First-principles data

[r²SCAN on r²SCAN+rVV10 geometries] clean In2O3(111) (bixbyite, space group Ia-3), surface In atom (bonded to 5 O, and to O of the adsorbate; 1.3 Å below the adsorbate-free surface's top heavy atom; one of 2 alike) beside the adsorbed product of the step MoO2Cl2 → MoO2Cl* + Cl*, coverage = 0.56/nm2 (remark: the product may have lower forms): atoms-in-molecules (AIM) charge on In in the ground state = 1.94 e, final-state partial charge on In from Bader analysis, including the charge of the core hole = 2.39 e